Within DFT-r2SCAN, La₂Ni₅C₃ (P4/mbm, tetragonal) is found to have a ρ of 7.32 g cm⁻³, an energy above the lowest-energy combination of other phases of -45 meV atom⁻¹, a cohesive energy of 5.72 eV/atom and a total DOS at the Fermi energy of 0.23 per eV per atom.
Within DFT-r2SCAN, PtGa₄ (P4/mmm, tetragonal) is found to have a ρ of 8.28 g cm⁻³, a cohesive energy of 3.74 eV/atom and a total DOS at the Fermi energy of 0.32 per eV per atom.
When LiOH (P4/nmm) is measured, the density is 1.46 g/cm³. Within r2SCAN+rVV10, LiOH (P4/nmm) is found to have a ρ of 1.55 g cm⁻³.
RaPd2Ga2 (C2/c) was studied in DFT-r2SCAN, where its ρ equals 7.96 g cm⁻³, its energy above the lowest-energy combination of other phases equals 23 meV atom⁻¹, its cohesive energy equals 3.73 eV/atom and its total DOS at the Fermi energy equals 0.45 per eV per atom.
Measurements on SrAl2 (Imma) find a density of 3.12 g/cm³ (orthorhombic). Within DFT-r2SCAN, SrAl₂ (Imma, orthorhombic) is found to have a ρ of 3.13 g cm⁻³, an energy above the lowest-energy combination of other phases of -8 meV atom⁻¹, a cohesive energy of 3.29 eV/atom and a total DOS at the Fermi energy of 0.17 per eV per atom.
In experiments on Pd4Te (primitive cubic), the density is 11.4 g/cm³ (pycnometry). Within DFT-r2SCAN, Pd₄Te (Cmcm, orthorhombic) is found to have a ρ of 9.84 g cm⁻³, an energy above the lowest-energy combination of other phases of 81 meV atom⁻¹, a cohesive energy of 3.89 eV/atom and a total DOS at the Fermi energy of 0.92 per eV per atom.
Within DFT-r2SCAN, Ir₃ZnB₂ (I4̄m2, tetragonal) is found to have a ρ of 15.59 g cm⁻³, an energy above the lowest-energy combination of other phases of 10 meV atom⁻¹, a cohesive energy of 6.14 eV/atom and a total DOS at the Fermi energy of 0.33 per eV per atom.
Within r2SCAN+rVV10, ordered GaSb₀.₂₅As₀.₇₅ (I4̄2m, tetragonal) is found to have a ρ of 5.43 g cm⁻³, an energy above the lowest-energy combination of other phases of 19 meV atom⁻¹ and a cohesive energy of 3.38 eV/atom.